Calculated properties

[GW (G0W0@r2SCAN)] MgAl2O4 (Cmcm), Cd substituting for Al, 1 in 20: calculated widest band gap in the vicinity of the Fermi level = 5.192 eV, calculated occupied-unoccupied gap = 1.997 eV